Computed values

compound; space group; functional; ε2^inter(0.5 eV); ε2^inter(0.75 eV); ε2^inter(1 eV); ε2^inter(1.25 eV); ε2^inter(1.5 eV); ε2^inter(2 eV)
Co1 Ir1 Nb1; #194; r2SCAN; 37; 33; 28; 36; 31; 34